{"formula": "Au3SbSe4", "sg": "P2/c", "xc": "r2SCAN+rVV10", "energy of formation [eV per atom]": 0.0}
{"formula": "PtAu2ZrO5 (platinum gold zirconium oxide)", "sg": "Pmn21, no. 31", "xc": "r2SCAN+rVV10", "energy of formation [eV per atom]": -1.4}
{"formula": "Fe-Co compound FeCo3", "sg": "P-6m2, no. 187", "xc": "r2SCAN meta-GGA", "energy of formation [eV per atom]": 0.1}
{"formula": "ScAuSi (scandium gold silicide)", "sg": "P63/mmc, no. 194", "xc": "r2SCAN meta-GGA", "energy of formation [eV per atom]": -0.7}
{"formula": "GaSnO2 (gallium tin oxide)", "sg": "C2/m, no. 12", "xc": "r2SCAN+rVV10", "energy of formation [eV per atom]": -1.7}
{"formula": "GeSi2H", "sg": "P-1", "xc": "r2SCAN meta-GGA", "energy of formation [eV per atom]": 0.0}
{"formula": "Hg2CdO2", "sg": "C2/m", "xc": "r2SCAN meta-GGA", "energy of formation [eV per atom]": -0.7}
{"formula": "Mo-Cu compound MoCu6", "sg": "P21/m, no. 11", "case": "NM calculation", "xc": "r2SCAN meta-GGA", "energy of formation [eV per atom]": 0.0}
{"formula": "thallium bismuth selenide", "sg": "P63/mmc, no. 194", "xc": "r2SCAN+rVV10", "energy of formation [eV per atom]": -0.5}
{"formula": "Ti-Ta-Fe-Sn compound TiTaFe4Sn2", "sg": "P4/mmm, no. 123", "xc": "r2SCAN meta-GGA", "energy of formation [eV per atom]": -0.1}
{"formula": "Au2InSn2Si3 (gold indium tin silicide)", "sg": "Pmma, no. 51", "xc": "r2SCAN meta-GGA", "energy of formation [eV per atom]": 0.1}
{"formula": "Hf-V-Rh compound HfV6Rh", "sg": "P4/mmm, no. 123", "xc": "r2SCAN meta-GGA", "energy of formation [eV per atom]": -0.1}
{"formula": "W6Ge (tungsten germanide)", "sg": "Cmcm, no. 63", "xc": "r2SCAN meta-GGA", "energy of formation [eV per atom]": 0.1}
{"formula": "Na6Cd2O2(O2)3", "sg": "R3m, no. 160", "xc": "r2SCAN meta-GGA", "energy of formation [eV per atom]": -1.2}
{"formula": "C28H2O2N28S12", "sg": "P-1", "xc": "HSE06+D3", "energy of formation [eV per atom]": 0.3}
{"formula": "Co12Ni", "sg": "R-3", "xc": "r2SCAN meta-GGA", "energy of formation [eV per atom]": 0.0}
{"formula": "Bi2SnO4 (bismuth tin oxide)", "sg": "P1, no. 1", "xc": "r2SCAN+rVV10", "energy of formation [eV per atom]": -1.4}
{"formula": "Sr3YTiO6", "sg": "R-3c", "xc": "r2SCAN meta-GGA", "energy of formation [eV per atom]": -3.3}
{"formula": "AuInHfF6", "sg": "P21", "xc": "r2SCAN meta-GGA", "energy of formation [eV per atom]": -3.1}
{"formula": "Cs4MnFe3O8 (cesium manganese iron oxide)", "sg": "C2, no. 5", "xc": "HSE06 hybrid DFT", "energy of formation [eV per atom]": -1.7}
{"formula": "Bi2MnHfS6", "sg": "Pbcn", "xc": "r2SCAN+rVV10", "energy of formation [eV per atom]": -1.0}
{"formula": "In2SiSe5", "sg": "Pc, no. 7", "xc": "r2SCAN+rVV10", "energy of formation [eV per atom]": -0.6}
{"formula": "Zr-Mn-Au compound ZrMnAu2", "sg": "P21/m, no. 11", "xc": "r2SCAN meta-GGA", "energy of formation [eV per atom]": -0.4}
{"formula": "Hf2PNSe", "sg": "R-3m, no. 166", "xc": "r2SCAN+rVV10", "energy of formation [eV per atom]": -1.6}